## monoclinic TcO(SO4) in C2/c
r2SCAN shifted to the HSE06 gap results
calculated optical absorption onset relative to E_g: 0.24 eV
direct absorption edge (α = 10 μm⁻¹): 2.86 eV
direct absorption coefficient at 589 nm: 0.86 per μm
photovoltaic efficiency limit of a 0.5 μm film from direct optical transitions: 16.6 %